First-principles data

When a surface Ni atom (bonded to 4 Si, and to C of the adsorbate; 0.3 Å above the adsorbate-free surface's top heavy atom) beside intact adsorbed CO on clean (010) face of orthorhombic NiSi (Pnma, shortest axis b) (coverage = 0.89/nm2) is calculated with r²SCAN+rVV10 (remark: the thin slab distorts; the surface is metastable, as it has a lower form), the Ni-Si bond length (min) is 2.26 Å, the maximum bond distance r<sub>max</sub>(Ni–Si) is 2.38 Å and the Ni–C bond length to the adsorbate is 1.79 Å.